{"compound": "MnAu3Cu4", "space_group": "Pmma", "system": "Pt substituting for Cu (site 1 of 2), 1 in 16", "method": "PBEsol", "DOS near E_F (about ±0.4 eV) [states/eV per atom]": 0.392, "spin polarisation near the Fermi level [%]": -23.33, "total magnetization of the cell [μ_B]": 16.09, "largest local spin magnetic moment μ_spin [μ_B]": 3.800}
{"compound": "orthorhombic CaAu5Ge2", "space_group": "Immm, orthorhombic", "method": "HSEsol", "DOS near E_F (about ±0.4 eV) [states/eV per atom]": 0.271}